Task: estimate the r2SCAN result for ordered In0.25Ga0.75As [I-42m, No. 121] (remark: without LO-TO splitting).
Answer: top zone-centre optical mode 265 cm-1

Task: estimate the PBEsol result for NbV3Au2 [P-1, No. 2].
Answer: isotropic aggregate VS 2.238 km s⁻¹ and elastic Debye temperature θD 303.4 K